{"compound": "V_O defect in the interface region of a-Al2O3 on a-SiO2", "system": "a-Al2O3, 2.1 Å from interface 1, 3-Al-bonded site, EF at a-Al2O3 VBM, chemical potential from the O2 molecule", "method": "HSE06", "remark": "one site in one model; not checked against measurements", "formation energy for a defect charge of +1 [eV]": 3.02, "formation energy for a defect charge of 0 [eV]": 6.38}